Computed values

wurtzite GaN, complex formed by a N interstitial and a N interstitial, charge +1, spin 1/2, about C1 symmetry, nucleus: Ga with 4 N at 1.91 to 1.96 Å, 2.45 Å from the atom with the most spin; PBEsol on HSE06 geometries; ⁶⁹Ga quadrupole coupling constant: 20.7 MHz; spin-up minus spin-down electron count in the atom's Voronoi cell: 0.011 electrons